Computed values

crystal  case  functional  remark  result
a-In-Zn-O (cation ratio In:Zn = 1:2)  O atom (bonded to 3 Zn; 2.81 Å from the defect) at an O vacancy holding two H (charge 0; as two H on metals; the missing O was bonded to 4 In; nearest metals In at 2.3 Å, In at 2.6 Å, In at 2.6 Å, In at 2.8 Å and Zn at 3.0 Å)  r²SCAN  not checked against measurements; a learned potential made the glass; with the core hole its sign may differ  initial-state O 1s binding-energy shift (relative to its element's mean in the defect-free film) -0.79 eV; initial-state O 1s binding-energy shift (relative to the same atom without the defect) -0.20 eV
elementary step SiH3CH2CHCH2* → SiH2CH2CHCH2* + H* on the Si-terminated (011) surface of IrSi (axes b < a < c)  -  RPBE//rev-vdW-DF2  a pose with a barely broken bond is lower; it probably has a faster way to split  activation barrier from the adsorbed reactant 0.47 eV